Calculated properties

HSE06-D3(BJ)//r²SCAN+rVV10 predicts that the reaction GeCl4(g) → GeCl3* + Cl* (dissociative adsorption) at the two atoms of the upper terrace's last dimer (bare Si and bare Si) on Si(001)-(2×1):H surface with SB steps of the rebonded type, bare only at the reaction site (surface supercell of 4.73 nm²) (remark: not checked against measurements) has an adsorption energy before reaction (negative if bound) of -0.52 eV and a reaction energy (from the separated reactants to the product) of -3.38 eV.

HSE06-D3(BJ)//r²SCAN+rVV10 gives the etch step (*Ge)SiHCl2 + HF(g) → *GeH + SiHCl2F(g) (HF breaking the last Si-Ge back bond) on Ge(111) surface with each topmost Ge atom bonded to one H atom (in-plane cell area of 1.25 nm²) (remark: not checked against measurements) an adsorption energy before reaction (negative if bound) of -0.20 eV, a reaction energy (from the separated reactants to the separated products) of -0.62 eV, a reaction energy (from the separated reactants to the adsorbed products, before desorption) of -0.94 eV and a desorption energy of the gaseous product of 0.32 eV.

HSE06-D3(BJ)//r²SCAN+rVV10 with a CCSD(T) cluster correction predicts that the etch step (*O)2SiF2 + Cl2(g) → (*O)SiClF2 + *OCl (Cl2 breaking the Si-O back bond; once the site has reacted with 1 HF) on amorphous SiO2 with 4.1 OH per nm² (at the Si that starts bonded to F at 1.57, F at 1.58, O at 1.60 and O at 1.61 Å, whose 1.60 Å bond breaks, 1.45 nm² cell) (remark: not checked against measurements; one patch of a glass that a learned potential made; one site of one small amorphous model; the surface is metastable, as it has a lower form) has an adsorption energy before reaction (negative if bound) of -0.47 eV and a reaction energy (from the separated reactants to the product) of 1.21 eV.

RPBE//r²SCAN+rVV10 predicts that the reaction N-H* + [Cu(iPr-amd)]2 → N-Cu2(iPr-amd)* + HiPr-amd (first ligand exchange; iPr-amd = N,N'-diisopropylacetamidinato) on β-Si3N4(0001) with 6.0 NH2 and 6.0 NH per nm² (1.50 nm² cell) (remark: not checked against measurements) has an adsorption energy before reaction (negative if bound) of 0.79 eV, a reaction energy (from the separated reactants to the separated products) of 1.01 eV, a reaction energy (from the separated reactants to the separated products, at the best site found) of 0.66 eV, a reaction energy (from the separated reactants to the adsorbed products, before desorption) of 1.72 eV and a desorption energy of the gaseous product of -0.71 eV.